First-principles data

We ran HSE06 on r2SCAN+rVV10 geometries on Ta_Ga at the 180° domain wall parallel to (101̄0) in hexagonal wurtzite GaN (zigzag IDB* wall, defect charge q = +2, A_wall = 99 Å² per defect, flat-wall switching path) (remark: not checked against measurements) and found that its domain-wall motion barrier without the defect, for the same wall area is 3.425 eV.

We ran HSE06 on r2SCAN+rVV10 geometries on Al_Hf at the 180° domain wall on (010) in polar orthorhombic Hf₀.₅Zr₀.₅O₂ (space group Pca2_1) (with the tetragonal pattern kept and the polar layers in register, cations ordered in planes that alternate along c, at -2% biaxial strain across the polar axis, charge -1, defect at (0, 0, 0) of the non-polar parent's cell, one defect per 53 Å² of wall, wall moving with oxygen staying in its cation tetrahedron) (remark: not checked against measurements) and found that its domain-wall motion barrier without the defect, for the same wall area is 0.098 eV.

We ran r2SCAN on r2SCAN+rVV10 geometries on Si_Hf at the 180° domain wall on (100) in polar orthorhombic Hf₀.₅Zr₀.₅O₂ (space group Pca2_1) (wall propagation with O ions staying in their original cation tetrahedra, tetragonal pattern conserved, in-register polar layers, layer-by-layer cation alternation along the c axis, defect in charge state 0 at (0, 0, 0) of the nonpolar parent phase's cell, 1 defect per 51 Å² of domain wall) (remark: not checked against measurements; depends on the cell's width) and found that its domain-wall motion barrier without the defect, for the same wall area is 0.292 eV.

When Sr_Al at the 180° domain wall parallel to (112̄0) in hexagonal wurtzite AlN (armchair-type IDB, defect with net charge -1e, defect coverage of one per 107 Å², planar wall displacement) is calculated with r2SCAN on r2SCAN+rVV10 geometries (remark: not checked against measurements), the domain-wall motion barrier without the defect, for the same wall area is 2.048 eV.

We ran LDA on r2SCAN+rVV10 geometries on Mg_Ga at the 180° domain wall parallel to (213̄0) in hexagonal wurtzite GaN (stepped IDB* (a kink each 2½ cells), propagating through movement of those kinks, net defect charge -1, one defect in each 87 Å² of wall) (remark: not checked against measurements) and found that its domain-wall motion barrier without the defect, for the same wall area is 1.146 eV.

When a vacancy on the O sublattice at the 180° ferroelectric domain wall on (100) in polar orthorhombic (Pca2₁) HfO₂ (tetragonal order parameter of equal sign on both sides, polar layers in registry, charge q = +2, defect at (0.25, 0.75, 0.25) referred to the nonpolar parent cell, O site (CN 3), 51 Å² of wall per defect, wall moves by O shifting within its tetrahedral cation cage) is calculated with PBEsol on r2SCAN+rVV10 geometries (remark: not checked against measurements; depends on the cell's width), the domain-wall motion barrier without the defect, for the same wall area is 0.321 eV.

When (Y_Hf, V_O) defect pair at the 180° domain wall parallel to (010) in the polar orthorhombic Pca2₁ phase of HfO₂ (no sign change of the tetragonal X2⁻ mode, polar layers in register, net charge +1, defect at fractional positions (0, 0, 0) and (-0.25, -0.25, 0.25) of the nonpolar parent, O site with CN = 3, wall area 53 Å² per defect, wall migration by the shift-inside path (O stays in its cation tetrahedron)) is calculated with r2SCAN+rVV10 (remark: not checked against measurements), the domain-wall motion barrier without the defect, for the same wall area is 0.264 eV.

When N_O at the 180° domain wall on (010) in polar orthorhombic HfO₂ (space group Pca2_1) (with the tetragonal pattern reversed and the polar layers in register, which is locally Pbca, charge -1, defect at (0.25, 0.75, 0.25) of the non-polar parent's cell, 3-fold O site, one defect per 53 Å² of wall, wall moving with oxygen staying in its cation tetrahedron) is calculated with LDA on r2SCAN+rVV10 geometries (remark: not checked against measurements), the domain-wall motion barrier without the defect, for the same wall area is 1.975 eV.

When a proton bound to O at the 180° domain wall on (11-20) in R3c LiTaO3 (wall of Y type, charge +1, defect at (0.25, 0.625, 0.875) in the non-polar parent phase's rhombohedral cell, coverage of one defect per 81 Å² of wall) is calculated with HSE06 on r2SCAN+rVV10 geometries (remark: not checked against measurements), the domain-wall motion barrier without the defect, for the same wall area is 0.099 eV.

We ran HSE06 on r2SCAN+rVV10 geometries on an Sc_Al + V_N complex at the (213̄0)-plane 180° domain wall in wurtzite AlN (IDB* inversion domain boundary, kinks every 2½ unit cells, wall step by motion of these kinks, defect charge +1, positions (0.333, 0.667, 0) and (-0.333, 0.333, 0) in units of the nonpolar parent's lattice vectors, 1 defect per 82 Å² of wall) (remark: not checked against measurements) and found that its domain-wall motion barrier without the defect, for the same wall area is 1.011 eV.

We ran r2SCAN on r2SCAN+rVV10 geometries on a vacancy of O at the 180° domain wall on (110) in polar orthorhombic (Pca21) Hf0.5Zr0.5O2 (with the tetragonal pattern reversed and the polar layers in register, cations ordered in planes that alternate along c, charge +2, defect at (0.25, 0.25, 0.25) of the non-polar parent's cell, 4-fold O site, one defect per 74 Å² of wall, wall moving with oxygen crossing the cation plane) (remark: not checked against measurements; depends on the cell's width) and found that its domain-wall motion barrier without the defect, for the same wall area is 0.262 eV.

When H_O at the 180° domain wall on (010) in polar orthorhombic Hf₀.₅Zr₀.₅O₂ (space group Pca2_1) (tetragonal mode preserved across the wall, polar layers in registry, layered cation order along c, q = +1, defect at (0.25, 0.75, 0.25) in the nonpolar parent cell, 3-fold coordinated O site, one defect per 53 Å² of wall, wall motion with O remaining in its cation tetrahedron) is calculated with PBEsol on r2SCAN+rVV10 geometries (remark: not checked against measurements), the domain-wall motion barrier without the defect, for the same wall area is 0.127 eV.

We ran HSE06 on r2SCAN+rVV10 geometries on Ge in place of Zr at the 180° domain wall on (010) in polar orthorhombic (Pca21) ZrO2 (with the tetragonal pattern kept and the polar layers in register, charge 0, defect at (0, 0, 0) of the non-polar parent's cell, one defect per 54 Å² of wall, wall moving with oxygen staying in its cation tetrahedron) (remark: not checked against measurements) and found that its domain-wall motion barrier without the defect, for the same wall area is 0.041 eV.

When Y in place of Hf at the 180° domain wall on (110) in polar orthorhombic (Pca21) Hf0.5Zr0.5O2 (with the tetragonal pattern reversed and the polar layers in register, cations ordered in planes that alternate along c, charge -1, defect at (0, 0, 0) of the non-polar parent's cell, one defect per 74 Å² of wall, wall moving with oxygen crossing the cation plane) is calculated with r2SCAN+rVV10 (remark: not checked against measurements; depends on the cell's width), the domain-wall motion barrier without the defect, for the same wall area is 0.245 eV.

When (Al_Hf, V_O) defect pair at the 180° domain wall parallel to (010) in the polar orthorhombic Pca2₁ phase of HfO₂ (with the tetragonal pattern reversed and the polar layers in register, which is locally Pbca, charge +1, defect at (0, 0, 0) and (0.25, -0.25, -0.25) of the non-polar parent's cell, 3-fold O site, one defect per 53 Å² of wall, wall moving with oxygen staying in its cation tetrahedron) is calculated with PBEsol on r2SCAN+rVV10 geometries (remark: not checked against measurements), the domain-wall motion barrier without the defect, for the same wall area is 1.937 eV.

We ran HSE06 on r2SCAN+rVV10 geometries on O_N at the 180° domain wall parallel to (213̄0) in hexagonal wurtzite AlN (stepped IDB* (a kink each 2½ cells), propagating through movement of those kinks, net defect charge +1, one defect in each 82 Å² of wall) (remark: not checked against measurements) and found that its domain-wall motion barrier without the defect, for the same wall area is 1.011 eV.

We ran LDA on r2SCAN+rVV10 geometries on an aluminum vacancy located in the (213̄0) 180° domain wall of wurtzite-structure AlN (stepped IDB* (a kink each 2½ cells), propagating through movement of those kinks, net defect charge -3, one defect in each 82 Å² of wall) (remark: not checked against measurements) and found that its domain-wall motion barrier without the defect, for the same wall area is 0.976 eV.

When N_O at the 180° domain wall on (010) in polar orthorhombic Hf₀.₅Zr₀.₅O₂ (space group Pca2_1) (with the tetragonal pattern reversed and the polar layers in register, which is locally Pbca, cations ordered in planes that alternate along c, at +1% biaxial strain across the polar axis, charge -1, defect at (0.25, 0.25, 0.25) of the non-polar parent's cell, 4-fold O site, one defect per 53 Å² of wall, wall moving with oxygen crossing the cation plane) is calculated with PBEsol on r2SCAN+rVV10 geometries (remark: not checked against measurements), the domain-wall motion barrier without the defect, for the same wall area is 0.762 eV.

When Mg_Al at the 180° domain wall parallel to (213̄0) in hexagonal wurtzite AlN (charge state -1, one defect per 83 Å² of an IDB* kinked every 2½ cells, wall step displacing the kinks, +4% biaxial strain perpendicular to the polarization) is calculated with r2SCAN+rVV10 (remark: not checked against measurements), the domain-wall motion barrier without the defect, for the same wall area is 0.665 eV.

When Sc in place of Ga paired with O in place of N at the 180° domain wall on (10-10) in wurtzite GaN (the zigzag inversion boundary IDB*, charge +1, defect at (0.333, 0.667, 0) and (0.333, 0.667, -0.5) of the non-polar parent's cell, one defect per 99 Å² of wall, wall moving held flat) is calculated with r2SCAN+rVV10 (remark: not checked against measurements), the domain-wall motion barrier without the defect, for the same wall area is 3.439 eV.

We ran HSE06 on r2SCAN+rVV10 geometries on Ca replacing Ba at the 180° (100) DW in tetragonal-phase BaTiO₃ (strained to match SrTiO₃ in a and b, defect carrying charge 0 at (0, 0, 0) in units of the non-polar parent's lattice vectors, sheet density of one defect per 65 Å² of wall, wall translated with a flat profile) (remark: not checked against measurements; may not be converged with the cell's length) and found that its domain-wall motion barrier without the defect, for the same wall area is 0.413 eV.

We ran LDA on r2SCAN+rVV10 geometries on H_O at the 180° domain wall on (010) in polar orthorhombic HfO₂ (space group Pca2_1) (DW type: locally Pbca with tetragonal pattern inverted and no polar-layer offset, charge: +1, defect position in nonpolar parent cell: (0.25, 0.75, 0.25), site: 3-fold O, DW area per defect: 53 Å², DW motion: O through the cation plane) (remark: not checked against measurements) and found that its domain-wall motion barrier without the defect, for the same wall area is 0.840 eV.

When Nd in place of Li at the 180° domain wall on (11-20) in R3c LiNbO3 (the Y wall, charge +2, defect at (0.25, 0.25, 0.25) of the non-polar parent's rhombohedral cell, one defect per 82 Å² of wall) is calculated with LDA on r2SCAN+rVV10 geometries (remark: not checked against measurements), the domain-wall motion barrier without the defect, for the same wall area is 0.141 eV.

We ran PBEsol on r2SCAN+rVV10 geometries on the (Mn_Ti–V_O) defect associate at the 180° domain wall lying in the (100) plane of tetragonal PbTiO₃ (lattice parameters a and b constrained to those of SrTiO₃, defect pair with q = 0 at (0.5, 0.5, 0.5) and (0.5, 0.5, 0) in nonpolar parent coordinates, areal pair density 1/(65 Å²), migrating wall held planar) (remark: not checked against measurements) and found that its domain-wall motion barrier without the defect, for the same wall area is 0.317 eV.